r²SCAN+rVV10 gives the reaction [C5H6O2]H* + Hf(OtBu)4 → [C5H6O2]Hf(OtBu)3* + tBuOH (Hf(OtBu)4 = tetrakis(tert-butoxo)hafnium) at a full inhibitor layer of acetylacetone (enol) (bound by Hacac → C5H7O2* + ½ H2; 2.5 per nm²) on clean Ru(0001) (surface cell area 1.57 nm²) a TS H···O distance, shorter reacting contact of 1.11 angstrom, a longer reacting H-O distance at the transition state of 1.33 angstrom, a TS Hf···O distance, shorter reacting contact of 2.10 angstrom and a longer reacting Hf-O distance at the transition state of 2.41 angstrom.

r²SCAN+rVV10 gives the reaction O-H* + RuO4 → O-RuO3(OH)* at a full inhibitor layer of 2,2,6,6-tetramethyl-3,5-heptanedione (enol) (bound by Hthd + OH* → C11H19O2* + H2O; 1.4 per nm²), less one molecule per cell, on OH-terminated amorphous SiO2 (4.1 OH nm⁻²) (surface cell area 1.45 nm²) (remark: one patch of a glass that a learned potential made; the slab has a lower form) a TS H–O distance (reacting, shortest of 4) of 1.07 angstrom, a longest of the 4 reacting H–O distances at the transition state of 1.38 angstrom and a length of the reacting Ru–O bond in the transition-state structure of 2.20 angstrom.

r²SCAN+rVV10 predicts that the reaction [C3H6Cl2Si]H* + RuO4 → [C3H6Cl2Si]ORuO2(OH)* at a full inhibitor layer of trichloro(propyl)silane (bound by Si(nPr)Cl3 → SiC3H7Cl2* + Cl*; 2.0 per nm²) on clean Cu(111) (surface cell area 1.48 nm²) (remark: an unconfirmed saddle) has a length of the reacting H–O bond in the transition-state structure of 1.08 angstrom, a length of the reacting C–O bond in the transition-state structure of 2.45 angstrom and a length of the reacting C–H bond in the transition-state structure of 1.61 angstrom.

r²SCAN+rVV10 gives the reaction [C6H5N]H* + Hf(OiPr)4 → [C6H5N]Hf(OiPr)3* + iPrOH (Hf(OiPr)4 = tetraisopropoxohafnium) at a full inhibitor layer of aniline (bound by aniline → C6H6N* + ½ H2; 2.0 per nm²) on clean W(110) (surface cell area 1.48 nm²) a length of the reacting H–O bond in the transition-state structure of 1.18 angstrom, a length of the reacting Hf–N bond in the transition-state structure of 2.18 angstrom, a length of the reacting N–H bond in the transition-state structure of 1.33 angstrom and a length of the reacting Hf–O bond in the transition-state structure of 2.27 angstrom.

r²SCAN+rVV10 gives the reaction O-H* + Hf(OtBu)4 → O-Hf(OtBu)3* + tBuOH (Hf(OtBu)4 = tetrakis(tert-butoxo)hafnium) at a full inhibitor layer of aniline (bound by aniline + OH* → C6H6N* + H2O; 4.2 per nm²) on OH-terminated amorphous HfO2 (6.7 OH nm⁻²) (surface cell area 1.19 nm²) (remark: a surface atom is drawn up, over an unknown barrier; an unconfirmed saddle; one patch of a glass that a learned potential made) a TS H···O distance, shorter reacting contact of 1.20 angstrom, a longer reacting H-O distance at the transition state of 1.24 angstrom, a TS Hf···O distance, shorter reacting contact of 2.10 angstrom and a longer reacting Hf-O distance at the transition state of 2.49 angstrom.

r²SCAN+rVV10 predicts that the reaction N-H* + HfCp(OMe)3 → N-Hf(C5H5)(OMe)2* + MeOH (HfCp(OMe)3 = (cyclopentadienyl)trimethoxohafnium) at a full inhibitor layer of acetylacetone (enol) (bound by Hacac + NH2* → C5H7O2* + NH3; 3.4 per nm²), less one molecule per cell, on a-Si3N4 surface bearing 4.3 NH2 groups and 4.3 NH groups per nm² (surface cell area 1.16 nm²) (remark: one patch of a glass that a learned potential made; the slab has a lower form) has a length of the reacting H–O bond in the transition-state structure of 1.12 angstrom, a length of the reacting Hf–N bond in the transition-state structure of 2.48 angstrom, a length of the reacting N–H bond in the transition-state structure of 1.39 angstrom and a length of the reacting Hf–O bond in the transition-state structure of 2.15 angstrom.

r²SCAN+rVV10 gives the reaction O-H* + MoO2Cl2 → O-MoOCl2(OH)* at a full inhibitor layer of aniline (bound by aniline + OH* → C6H6N* + H2O; 3.9 per nm²), less one molecule per cell, on OH-terminated amorphous Ta2O5 (4.7 OH nm⁻²) (surface cell area 1.27 nm²) (remark: an unconfirmed saddle; one patch of a glass that a learned potential made; the slab has a lower form) a TS H···O distance, shorter reacting contact of 1.19 angstrom, a longer reacting H-O distance at the transition state of 1.26 angstrom and a length of the reacting Mo–O bond in the transition-state structure of 2.24 angstrom.

r²SCAN+rVV10 gives the reaction Hf(NMe2)4 → C8H23HfN4* + H* (by C-H scission; Hf(NMe2)4 = tetrakis(dimethylamido)hafnium) at a full inhibitor layer of (dimethylamino)trimethylsilane (bound by SiMe3(NMe2) + H* → SiC3H9* + C2H7N; 2.5 per nm²) on disordered RuO2 layer on Ru(0001), with 3.8 OH per nm² (a model of ruthenium's native oxide) (1.57 nm² cell) (remark: one patch of a glass that a learned potential made) a length of the reacting H–O bond in the transition-state structure of 1.17 angstrom, a length of the reacting C–H bond in the transition-state structure of 1.41 angstrom and a length of the reacting C–Ru bond in the transition-state structure of 3.53 angstrom.

r²SCAN+rVV10 gives the reaction O-H* + AlMe2(OiPr) → O-AlMe2* + iPrOH (AlMe2(OiPr) = isopropoxodimethylaluminium) at a full inhibitor layer of bis(dimethylamino)dimethylsilane (bound by SiMe2(NMe2)2 + H* → SiC4H12N* + C2H7N; 1.8 per nm²), less one molecule per cell, on OH-terminated amorphous Al2O3 (7.2 OH nm⁻²) (surface cell area 1.11 nm²) (remark: one patch of a glass that a learned potential made; the slab has a lower form) a TS H–O distance (reacting, shortest of 4) of 1.00 angstrom, a longest of the 4 reacting H–O distances at the transition state of 1.61 angstrom, a TS Al···O distance, shorter reacting contact of 1.78 angstrom and a longer reacting Al-O distance at the transition state of 1.91 angstrom.

r²SCAN+rVV10 gives the reaction Ru(EtCp)2 → C14H17Ru* + H* (by C-H scission, and then H2O leaves to the gas; Ru(EtCp)2 = bis(ethylcyclopentadienyl)ruthenium) at a full inhibitor layer of bis(dimethylamino)dimethylsilane (bound by SiMe2(NMe2)2 + H* → SiC4H12N* + C2H7N; 1.4 per nm²) on Cu2O(100) with 5.6 bridging OH per nm² (a model of copper's native oxide) (1.43 nm² cell) a length of the reacting H–O bond in the transition-state structure of 1.31 angstrom, a length of the reacting C–Cu bond in the transition-state structure of 1.96 angstrom, a length of the reacting C–H bond in the transition-state structure of 1.37 angstrom and a length of the reacting O–Cu bond in the transition-state structure of 2.68 angstrom.

r²SCAN+rVV10 gives the reaction [CO2]H* + RuO4 → [CO2]ORuO2(OH)* at a full inhibitor layer of HCOOH (bound by HCOOH → CHO2* + ½ H2; 5.6 per nm²) on bare TiN(100) surface (surface cell area 1.78 nm²) (remark: its electronic state is in doubt) a length of the reacting H–O bond in the transition-state structure of 1.38 angstrom, a length of the reacting C–O bond in the transition-state structure of 1.41 angstrom and a length of the reacting C–H bond in the transition-state structure of 1.27 angstrom.